Computed values

Within HSE06 hybrid DFT, F5GeK2NaO (I4mm, tetragonal) (+1.5% isotropic strain within the (110) plane) is found to have a calculated smallest valence-to-conduction band gap at the same k-point of 5.300 eV, a harmonic mean of the directional hole effective masses of 3.028 m₀, an energy relative to the unstrained structure of 1.005 meV per atom and a mean in-plane normal stress in the tension-positive convention of 1.086 GPa. CsI3Pb (Cmcm, orthorhombic) was studied in PBEsol0, where its calculated smallest valence-to-conduction band gap at the same k-point equals 3.791 eV. BaF6Te (C2/m, monoclinic) was studied in optB88-vdW, where its calculated smallest valence-to-conduction band gap at the same k-point equals 4.387 eV. LaO3Y (P2/c, monoclinic) was studied in DFT (PBEsol), where its calculated smallest valence-to-conduction band gap at the same k-point equals 4.000 eV. Within DD-RSH-CAM, Ba2KP2Rb (P-4m2, tetragonal) is found to have a calculated smallest valence-to-conduction band gap at the same k-point of 2.021 eV. Cl (I-43m, cubic) was studied in rev-vdW-DF2 (remark: doubtful: two programs disagree under rev-vdW-DF2), where its calculated smallest valence-to-conduction band gap at the same k-point equals 1.627 eV. BrI (Cmcm, orthorhombic) (-3% isotropic strain within the (001) plane) was studied in DFT-LDA, where its calculated smallest valence-to-conduction band gap at the same k-point equals 1.392 eV. C6H3Cl2NO2 (P21/m) (at 4 GPa) was studied in evGW0@r2SCAN, where its calculated smallest valence-to-conduction band gap at the same k-point equals 4.988 eV.